compound	space group	system	theory	remark	result
(011)-oriented RhSi surface	No. 62	outer planes as cut: Rh2/Si2/Si2/Rh2 at depths of 0.0/0.7/1.8/2.5 Å, axes: 5.6 × 3.1 × 6.4 Å	rev-vdW-DF2	not checked against measurements	surface energy σ 2.47 J/m2
amorphous Ga$_{2}$O$_{3}$	-	O atom (bonded to 3 Ga; 3.11 Å from the defect) at an O vacancy holding two H (charge +2; as one H on metal and a hydroxyl; the missing O was bonded to 3 Ga; nearest metals Ga at 1.8 Å, Ga at 1.8 Å, Ga at 2.6 Å, Ga at 3.1 Å and Ga at 3.5 Å)	DFT-r2SCAN	not checked against measurements; a learned potential made the glass; without the cell's charged background, about 0.2 eV higher per unit of positive charge; with the core hole its sign may differ	initial-state O 1s binding energy relative to the average for oxygen in the defect-free film 0.11 eV; O 1s binding energy shift without final-state effects, relative to the same atom in the absence of the defect 0.05 eV
gaseous IrF(CO)	-	name: carbonylfluoroiridium	ωB97M-V//ωB97X-D3(BJ)	-	Ir 6s character of the added electron's orbital in the geometry-optimised anion 53 %; Ir 5d character of the added electron's orbital in the geometry-optimised anion 43 %; r$_{rms}$ of the extra electron's orbital in the relaxed anion 1.6 Å
monoclinic (P21/c) Hf0.5Zr0.5O2 with Y on 3.12% of the cation sites, Gd on 3.12% of the cation sites and compensating vacancies on 1.56% of the O sites	-	stress-free, one quasi-random Hf15Zr15YGdO63 cell	DFT-HSE06	not checked against measurements	ε$_{∞}$ (mean) 4.32